When BaCaBiTaO6 (R3) is calculated with SOGGA11 (remark: doubtful: it includes the strain energy of another functional's geometry), the formation enthalpy is -2.13 eV/atom.